DFT results

Crystal  Space group  Functional  Remark  Result
KMnCl$_{3}$  Pm$\bar{3}$m  r2SCAN+U  -  calculated band gap E$_{g}$ 4.68 eV
ErCo3Si2  Imma  DFT (r2SCAN)  4f levels left out  calculated band gap E$_{g}$ 0.00 eV
Ba5Sr4Mg  P4/mmm  DFT (r2SCAN)  -  density ρ 3.03 g/cc
Ta$_{14}$NbMo  Cmmm  DFT (r2SCAN)  -  intensity reflection coefficient at 450 nm 45 %; intensity reflection coefficient at 550 nm 41 %; intensity reflection coefficient at 633 nm 49 %; intensity reflection coefficient at 650 nm 53 %